An O atom (neighbours Zn at 1.96 Å (which has 4 O), Zn at 2.01 Å (4 O), Zn at 2.09 Å (3 O), In at 2.11 Å (5 O); 2.73 Å from the defect) at an O vacancy holding one H (charge -1; as H on metal; the missing O was bonded to 2 In and 2 Zn; nearest metals Zn at 1.8 Å, In at 1.8 Å, Zn at 2.3 Å, In at 2.3 Å and Zn at 3.3 Å) in amorphous In-Zn oxide (In:Zn = 2:1) was studied in HSE06 ΔSCF on r2SCAN geometries (remark: not checked against measurements; a learned potential made the glass; the structure isn't a minimum in HSE06; it may ionize in a larger cell; metals trap two of the electrons, and in HSE06 such forms are almost never as stable as charge +1; without the cell's charged background, about 0.2 eV higher per unit of positive charge), where its O 1s core-level shift (CLS) from the mean O binding energy in the pristine film equals 0.02 eV.

Within PBEsol + dilute-defect thermodynamics, Al3Hf (I4/mmm) (0.2 at.% excess Al, D022 structure) (remark: the same calculation in r2SCAN missed its lab check on diffusion in compounds) is found to have a Q_eff(V_Al, ⟂ c, 300 °C) = E_f + Em of 3.79 eV, a Q_eff(V_Hf, ⟂ c, 300 °C) = E_f + Em of 3.26 eV, an Ea = E_f + Em for diffusion in the ab plane mediated by Al antisite-vacancy pairs at 300 °C, effective value of 3.12 eV, an Ea = E_f + Em for diffusion in the ab plane mediated by Hf antisite-vacancy pairs at 300 °C, effective value of 6.83 eV, an effective Ea of diffusion by the divacancy mechanism at 300 °C, basal plane, sum of formation and migration energies of 4.20 eV and a basal-plane apparent activation energy for diffusion by the Al interstitial mechanism at 300 °C, formation plus migration of 1.71 eV.